Simulation summary

We ran r²SCAN on the recoil ejection of ZnF from the surface of initially bare wurtzite ZnO(10-10), then modified (O replaced by 2 F: 0.7 per nm²) (kick along the outward normal to the group ZnF as a whole with ligands that it shared with its neighbours, which has 2 Zn-O, 1 Zn-F and 1 F-Zn bonds to the surface and whose Zn lies 1.36 Å below the highest atom, 1.34 nm² cell at 0 K) and found that its mean Bader charge on the bonded F neighbors before the kick is -0.78 e, its mean Bader charge on the bonded O neighbors before the kick is -1.26 e and its mean Bader charge on the bonded Zn neighbors before the kick is 1.32 e.